Task: estimate the DFT-r2SCAN result for Tl3VSe4 (I-43m) (+4.5% biaxial strain in the (111) plane).
Answer: lowest zone-centre optic mode frequency (negative when imaginary) 25.86 cm^-1, ⟨ε∞⟩ 7.778 and static refractive index n(0) averaged over directions 2.789